DFT results

With r²SCAN on r²SCAN+rVV10 geometries, we obtain for one HCl molecule in amorphous GeS2 (at one cell's lowest site, centred 2.92 Å from the nearest atom of the undisturbed glass, closest contact H to S 2.12 Å) (remark: not checked against measurements; a learned potential made the glass; for the intact gas, which may also react with the glass) an E_sol (vs. free gas, < 0 if bound) of -0.10 eV.

With HISS, we obtain for Si dangling bond (Ge, O, Si back bonds) near the interface in HfO2/SiO2/Si0.75Ge0.25(001) strained to match Si (0.6 Å into the Si0.75Ge0.25 from interface 1, the upper (001) face of Si0.75Ge0.25 against SiO2, total charge 0, reaction: Si• + H2O → Si-OH + H) (remark: one path at one site in one model; the released atom ends up bonded, not free; an end point may not be fully relaxed; the path dips below its start; the path dips below its end; the products have a lower arrangement; not checked against measurements) a reaction energy of -0.13 eV.